Computed values

Compound & Symmetry & Method & Bulk modulus [GPa] \\
\hline
Sc₆O₅N & P3̄m1 & GGA-PBEsol & 196 \\